Calculated properties

monoclinic K2CaSnO4 (space group P2/m); DFT-PBEsol; G_VRH 49.45 GPa; aggregate Young's modulus Y (VRH) 124.0 GPa; Poisson's ratio (Hill) 0.254; isotropic aggregate VP 5.955 km s⁻¹; transverse sound velocity vt of the polycrystalline aggregate 3.419 km s⁻¹; Debye temperature from elastic wave velocities 460.8 K
Nb2NiAl3 (space group P63/mmc); PET-OMat-S (machine-learned potential); G_VRH 107.5 GPa; aggregate Young's modulus Y (VRH) 260.9 GPa; elastic modulus C11 293.0 GPa; elastic modulus C12 61.97 GPa; elastic modulus C13 91.50 GPa; elastic modulus C33 290.3 GPa
orthorhombic MgRuGa (space group Pmmm); SevenNet-l3i5 (machine-learned potential); G_VRH 32.70 GPa; aggregate Young's modulus Y (VRH) 87.89 GPa; Poisson's ratio (Hill) 0.344; isotropic aggregate VP 4.994 km s⁻¹; transverse sound velocity vt of the polycrystalline aggregate 2.437 km s⁻¹; Debye temperature from elastic wave velocities 302.2 K
monoclinic TiGeP2O (space group Cc); DFT-PBEsol (remark: doubtful: this method may have relaxed the cell to another structure than the given one); G_VRH 15.76 GPa; aggregate Young's modulus Y (VRH) 36.20 GPa